Computed values

[HSE06] Rh3MgCa2, (10-10)-oriented film, around 10 Å in thickness, indices relative to the ordered structure's axes, outermost Ca exchanged for La: DOS within ~0.2 eV of EF = 0.429 states/eV per atom
[r²SCAN] InCa3N3 (space group P63/m), v_{Ca}^{0} center, calculated in a cell of 28 atoms: theoretical electronic gap between occupied and empty levels = 0.037 eV
[r²SCAN] NiCoFe2 (space group Pmmm), (110) face, 4.0 Å thin film: DOS within ~0.2 eV of EF = 0.739 states/eV per atom, near-EF spin polarization = -65.07 %, maximum site-projected spin moment = 3.063 Bohr magnetons
[PBEsol+DMFT] CuCo3S8 (space group R-3), Al_{Co} center, 1 in every 6 substituted: long-time d-shell moment in the paramagnet (maximum over sites) = 0.776 Bohr magnetons, largest instantaneous d-shell magnetic moment = 1.502 Bohr magnetons
[r2SCAN-L] hexagonal SnTi3, (10-11) face, 6.9 Å thin film (remark: doubtful: it includes the strain energy of another functional's geometry): surface energy per unit area = 1.87 J m-2
[HSE06] NiSeO3 (space group Pnma), (100) face, 11.7 Å thin film (remark: not the ground state): VBM depth below vacuum = 7.72 eV
[PET-OMat-S (machine-learned potential)] Au2Y3Ge4 (space group C2/m), (010) face, 4.4 Å thin film: surface energy per unit area = 0.85 J m-2
[HSE06] Cu2O3 (space group Fdd2), (110) face, 3.7 Å thin film: VBM depth below vacuum = 7.53 eV
[HSE06+D3(BJ)] CdI2-type TiTe2, Se_{Te} center, 1 in every 18 substituted (remark: doubtful: it includes the strain energy of another functional's geometry): substitutional energy = -0.64 eV
[BEEF-vdW] Hf2Ta3Mo3C8 (space group P1): DOS within ~0.4 eV of EF = 0.312 states/eV per atom
[MACE-MPA-0 (machine-learned potential)] Pd2RhV2 (space group I4/mmm): formation energy from the elements = -0.31 eV/atom
[rev-vdW-DF2] NbBSe (space group R-3m), 2D slab, 1L nanosheet: formation energy from the elements = -0.83 eV/atom